DFT results

V_O with 2 added F near the a-Al2O3/a-SiO2 interface, a-SiO2 side of interface 1, d = 1.7 Å
functional: r²SCAN
remark: one site in one model; shallow levels aren't counted; includes a wider rearrangement of the stack
stable charge state at the a-Al2O3 VBM: 1 e
charge state of lowest formation energy at the conduction band minimum of amorphous Al2O3: 0.00 e